bare C54-TiSi2(001), surface Ti atom (bonded to 8 Si, and to S of the adsorbate; level with the adsorbate-free surface's top heavy atom) beside intact adsorbed BuSH, coverage 0.64 per nm²; PBEsol ΔSCF on r2SCAN+rVV10 geometries (remark: its lab check passed, but had no case like this; the thin slab distorts; the surface is metastable, as it has a lower form; its calibration, in a metal, may not carry over); Ti 2p3/2 BE (vs. EF, one-point calibration to experiment) 453.83 eV
monoclinic HfO₂(010) sandwiched between TiN(001) electrodes with an excess of 3.7 O atoms/nm², Ti atom (bonded to 5 N at 2.03 to 2.13 Å and 1 O at 2.14 Å; bonded to the added O; 2.2 Å into the electrode from the electrode's outer plane) at interstitial O (2.3 Å into the electrode from the electrode's outer plane) in a stack; PBEsol ΔSCF on r2SCAN geometries (remark: atoms' shifts narrowly missed their lab check; one small model of the interface; includes a wider rearrangement of the stack; atoms move off their sites); Ti 2p3/2 BE (vs. EF, calibrated to one measured line) 455.63 eV; Ti 2p binding energy shift with respect to the average peak position within the electrode without the defect 0.20 eV; initial-state part of ΔEB(Ti 2p) w.r.t. the mean EB of interior electrode sites with the defect absent 0.28 eV; Ti 2p final-state shift vs. the mean peak position in the electrode interior in the absence of the defect -0.08 eV
clean TiN(100) surface, surface Ti atom (bonded to 5 N, and to O of the adsorbate; 0.2 Å above the adsorbate-free surface's top heavy atom; one of 2 alike) beside reacted H2O2 (split into 2 × OH (on Ti)), adsorbed at an areal density of 0.86/nm²; RPBE ΔSCF on r2SCAN+rVV10 geometries (remark: its lab check passed, but had no case like this; its calibration, in a metal, may not carry over; other products may be lower); Ti 2p3/2 BE (vs. EF, one-point calibration to experiment) 455.49 eV
amorphous ZrO₂ sandwiched between TiN(001) electrodes, Ti atom (bonded to 6 N at 2.09 to 2.13 Å; 4.2 Å into the electrode from the electrode's outer plane) in a stack; PBEsol ΔSCF on r2SCAN geometries (remark: atoms' shifts narrowly missed their lab check; one small model of the interface; the stack has a lower, rebuilt form); Ti 2p3/2 BE (vs. EF, calibrated to one measured line) 455.58 eV; Ti 2p core-level shift relative to the mean binding energy inside the electrode 0.00 eV; initial-state component of the titanium 2p chemical shift from the mean peak position inside the electrode 0.00 eV; final-state component of the Ti 2p CLS (vs. mean line in the electrode interior) 0.00 eV
hydroxylated anatase TiO₂ (001) facet with 4.7 singly coordinated OH groups per nm², surface Ti atom (bonded to 6 O; 1.5 Å below the adsorbate-free surface's top heavy atom) beside reacted MoF6 (split into F5MoO (with O from the slab, on Ti) and F (on Ti)), adsorbed at an areal density of 0.78/nm²; r2SCAN ΔSCF on r2SCAN+rVV10 geometries (remark: its lab check passed, but had no case like this; the real surface's full reconstruction is left out; its calibration, in a metal, may not carry over; other products may be lower; less sure for a transition metal in a compound); titanium 2p3/2 ionisation energy referred to the adsorbate-free surface's vacuum level after calibration against a single measured line 463.57 eV
bare Mo(110) surface, Ti atom (in C6H18N3Ti; bonded to 3 N, and to 2 Mo of the surface) of the adsorbed product of the step Ti(NMe2)4 → Ti(NMe2)3* + NMe2*, adsorbed at an areal density of 0.89/nm²; PBEsol ΔSCF on r2SCAN+rVV10 geometries (remark: its lab check passed, but had no case like this; its calibration, in a metal, may not carry over; the product may have lower forms; less sure for a transition metal in a compound); Ti 2p3/2 BE (vs. EF, one-point calibration to experiment) 454.36 eV
α-cristobalite SiO2(101) with 4.9 single silanols per nm², Ti atom (in C3H11HfO6Ti; bonded to 4 O) of the adsorbed product of the step Hf-O-H* + Ti(OMe)4 → Hf-O-Ti(OMe)3* + MeOH (earlier: HfCl4 binds at O-H and loses Cl as HCl, then H2O replaces the grafted group's Cl with OH, releasing HCl (three times)), coverage 0.61 per nm²; r2SCAN ΔSCF on r2SCAN+rVV10 geometries (remark: its lab check passed, but had no case like this; its calibration, in a metal, may not carry over; the product may have lower forms; less sure for a transition metal in a compound); titanium 2p3/2 ionisation energy referred to the adsorbate-free surface's vacuum level after calibration against a single measured line 463.37 eV
TiN(111)–orthorhombic Hf₀.₅Zr₀.₅O₂–TiN(111) sandwich structure with its oxygen content raised by 5.6 atoms/nm², mean line of the regular Ti atoms inside the electrode in a stack; r2SCAN ΔSCF (remark: one small model of the interface; the oxide has a head-to-head domain wall); Ti 2p3/2 BE (vs. EF, calibrated to one measured line) 455.15 eV
gaseous dichlorobis(cyclopentadienyl)titanium (TiCp2Cl2), Ti atom (bonded to 2 Cl and 10 C), isolated molecule; HSE06 ΔSCF on r2SCAN+rVV10 geometries (remark: its calibration, in a metal, may not carry over; less sure for a transition metal in a compound); Ti 2p3/2 binding energy (referenced to the vacuum level, calibrated to one measured line) 462.19 eV
metal-insulator-metal stack (monoclinic HfO₂(001), Ti₃AlC(001) electrodes), Ti atom (bonded to 1 C at 2.13 Å, 1 O at 2.41 Å and 4 Al at 2.76 to 3.10 Å; bonded to the added O; in the electrode's outer plane) at interstitial O (2.1 Å into the monoclinic HfO2(001) from the electrode's outer plane) in a stack; LAK ΔSCF on r2SCAN geometries (remark: atoms' shifts narrowly missed their lab check; one small model of the interface; includes a wider rearrangement of the stack; the stack's own moments are left out); Ti 2p3/2 BE (vs. EF, calibrated to one measured line) 454.34 eV; Ti 2p binding energy shift with respect to the average peak position within the electrode without the defect 0.22 eV